According to r²SCAN, LaCm2N3 (C2/m, #12) has a field gradient Vzz (La) of -2.03 ×10²¹ V/m², a field gradient's asymmetry (La) of 0.11, a quadrupole coupling size (La) of 10.1 MHz and a highest NQR line (La) of 2.16 MHz. According to r²SCAN, the Ca-Mg-Ag-Au compound CaMg2AgAu4 (R-3m, #166) has a reflectance (450 nm) of 66 %, a reflectance (550 nm) of 76 %, a reflectance (633 nm) of 77 % and a reflectance (650 nm) of 77 %. At the r2SCAN+U level, ilmenite-type manganese metagermanate (R-3, #148) shows a shear modulus of 69.6 GPa, a Young's modulus of 186 GPa, a Poisson ratio of 0.33, a density of 5.57 g/cm³, a hydrostatic bulk modulus of 181 GPa and a universal anisotropy index of 1.2. Measurements on MnGeO3 (orthopyroxene, Pbca) find a density of 4.777 g/cm³ (calculated from lattice constants, X-ray diffraction). According to r2SCAN+rVV10, InSb2S4Cl (C2/m, #12) has an elastic constant (C44) of 17.8 GPa, an elastic constant (C55) of 21.5 GPa, an elastic constant (C66) of 32.6 GPa, an elastic constant (C15) of 12.3 GPa, an elastic constant (C25) of 7.9 GPa and an elastic constant (C35) of -0.5 GPa. According to r2SCAN+U+rVV10, Rb2TlVCl6 (rubidium thallium vanadium chloride) (P21/m, #11) has a mean Bader basin volume (Rb) of 28.1 Å³, a mean Bader basin volume (Tl) of 31.0 Å³, a mean Bader basin volume (V) of 9.3 Å³ and a mean Bader basin volume (Cl) of 30.7 Å³. At the r²SCAN level, La2IrB10 (Pbam) shows a field gradient Vzz (La) of 6.13 ×10²¹ V/m², a field gradient's asymmetry (La) of 0.06, a quadrupole coupling size (La) of 30.5 MHz and a highest NQR line (La) of 6.54 MHz. According to r²SCAN, YScRuRh (P4mm) has an electrons per atom (filled shells, Y 4d) of 2.1, a band centre from the Fermi level (filled shells, Y 4d) of -2.10 eV, an electrons per atom (filled shells, Sc 3d) of 1.7, a band centre from the Fermi level (filled shells, Sc 3d) of -1.99 eV, an electrons per atom (filled shells, Ru 4d) of 7.5 and a band centre from the Fermi level (filled shells, Ru 4d) of -1.64 eV. According to r²SCAN, La2Cu3AlGe4 (lanthanum copper aluminum germanide) (P-4m2, #115) has a quadrupole coupling size (Al) of 4.94 MHz and a highest NQR line (Al) of 1.48 MHz. According to r2SCAN+U+rVV10, V2AtCl5 (Pm) has an energy above hull of 109 meV/atom, a density of 3.75 g/cm³ and a formation energy with spin-orbit coupling of -1.235 eV/atom. According to r²SCAN, FeTi4S8 (iron titanium sulfide) (C2/m, #12) has a net magnetic moment of 0.18 μB per atom. At the r²SCAN level, Hf4InN (hafnium indium nitride) (P2/m, #10) shows a permittivity at 633 nm (ε1) of 1.4 and a permittivity at 633 nm (ε2) of 20. According to r2SCAN shifted to the HSE06 gap, Cu2CdGeSeS3 (Cm) has a refractive index at long wavelengths of 2.76, an electronic permittivity of 7.64, a refractive index at 589 nm of 3.07, a birefringence at long wavelengths of 0.134, a birefringence at 589 nm of 0.149 and an onset of direct absorption at 1 per μm of 1.44 eV. At the r²SCAN level, the Mg-Rh-Cu-Au compound MgRhCuAu (F-43m, #216) shows an interband ε2 (0.5 eV) of 19, an interband ε2 (0.75 eV) of 40, an interband ε2 (1 eV) of 39, an interband ε2 (1.25 eV) of 27, an interband ε2 (1.5 eV) of 22 and an interband ε2 (2 eV) of 16. At the r2SCAN+rVV10 level, Fr2ReBr6 (francium rhenium bromide) (Fm-3m, #225) shows an energy above hull of 0.0 meV/atom, a density of 5.92 g/cm³ and a formation energy with spin-orbit coupling of -1.238 eV/atom. At the r2SCAN+rVV10 level, C14H15ClN2O (P-1, #2) shows a mean Bader charge (C) of 0.14 e, a mean Bader charge (H) of 0.18 e, a mean Bader charge (O) of -1.19 e, a mean Bader charge (N) of -1.34 e and a mean Bader charge (Cl) of -0.76 e. According to r²SCAN, BaCa3Ni (Pm-3m) has a formation energy of -0.01 eV per atom. According to r2SCAN+rVV10, Ba2TeS (P4/mmm, #123) has an energy above hull of 93 meV/atom, a cohesive energy of 4.70 eV/atom, a density of 4.71 g/cm³ and a formation energy with spin-orbit coupling of -2.185 eV/atom. According to r²SCAN, the Ba-Mg-Zn compound Ba2MgZn (P4/mmm, #123) has a permittivity at 633 nm (ε1) of -0.72 and a permittivity at 633 nm (ε2) of 14. At the r2SCAN+rVV10 level, BiCs4SbCl12 (I41/amd, #141) shows a mean electron effective mass of 8.70 electron masses. According to r²SCAN, the Ca-Mg-Au compound CaMg2Au8 (C2/m, #12) has a mean interband ε2 from 800 to 2500 nm of 49. At the r²SCAN level, the Cu-Ag-Au compound Cu2AgAu9 (P4/mmm, #123) shows a volume of 16.6 Å³ per atom. At the HSE level, K4CdO3 (potassium cadmium oxide) (Cc, #9) shows a theoretical band gap of 2.41 eV. At the r²SCAN level, the Fe-Cu-Al compound Fe2CuAl2 (R-3m, #166) shows a states at the Fermi level per eV per atom of its element (Fe 3d) of 0.48, a states at the Fermi level per eV per atom of its element (Cu 3d) of 0.11 and a states at the Fermi level per eV per atom of its element (Al 3p) of 0.25. According to r²SCAN, Ni4Pd5 (Immm) has a states at the Fermi level of 0.96 per eV per atom.